Calculated properties

Formula & Space group & System & Functional & Remark & Charge-state +1 formation energy (E$_{F}$ at the VB maximum) [eV] & Charge-state 0 formation energy (E$_{F}$ at the VB maximum) [eV] & Charge-state -1 formation energy (E$_{F}$ at the VB maximum) [eV] \\
\hline
MoS$_{2}$ & P6$_{3}$/mmc, #194 & Nd substitutional on Mo (Nd$_{Mo}$), growth conditions giving the lowest defect formation energy & r2SCAN+rVV10 with HSE06 band edges & further charges may be stable; The perfect crystal gains by a distortion that a defect or a carrier set off in another calculation, so it is probably unstable at 0 K, and these numbers are for the undistorted form & 5.87 & 5.86 & 6.35 \\